Calculated properties

With r²SCAN ΔSCF, we obtain for a Zn atom (with a share of the trapped electrons; neighbours O at 1.94 and 2.13 Å; H at 1.86 Å; nearest metal Ga at 2.46 Å; 1.75 Å from the defect) at an O vacancy holding one H (charge -1; as H on metal; the missing O was bonded to 1 In, 2 Ga and 1 Zn; nearest metals Zn at 1.8 Å, Ga at 2.2 Å, Ga at 2.4 Å, In at 2.5 Å and Ga at 2.9 Å) in amorphous InGaZnO4 (remark: not checked against measurements; a learned potential made the glass; it may ionize in a larger cell; metals trap two of the electrons, and in HSE06 such forms are almost never as stable as charge +1; includes a lasting rearrangement of the glass; without the cell's charged background, about 0.2 eV higher per unit of positive charge) a core-level Zn 2p binding-energy shift (relative to its element's mean in the defect-free film) of 0.53 eV.